Calculated properties

## clean TiN(100), O atom (in CHO2; bonded to C, and to Ti of the surface; one of 2 alike) of reacted HCOOH (split into CHO2 (on Ti) and H (on N)), adsorbate coverage of 0.86 per nm²
r2SCAN ΔSCF on r2SCAN+rVV10 geometries results
remark: its lab check passed, but had no case like this; other products may be lower
core-level O 1s binding energy (from the Fermi level, calibrated to one measured line): 532.24 eV